Crystal & System & Method & Remark & Core-electron binding energy shift ΔCEBE of O 1s from the O mean in the defect-free film [eV] \\
\hline
a-InGaZnO$_{4}$ at a low density of 5.24 g/cm³ & O atom (neighbours Ga at 1.89 Å (which has 4 O), In at 2.25 Å (5 O), In at 2.29 Å (5 O), In at 2.36 Å (5 O); 2.66 Å from the defect) at an O vacancy (charge +2; the missing O was bonded to 1 In, 1 Ga and 1 Zn; nearest metals In at 2.2 Å, Zn at 2.7 Å, Ga at 2.8 Å, Zn at 3.0 Å and Zn at 3.2 Å) & LAK ΔSCF on r²SCAN geometries & not checked against measurements; a learned potential made the glass; without the cell's charged background, about 0.2 eV higher per unit of positive charge & 0.41 \\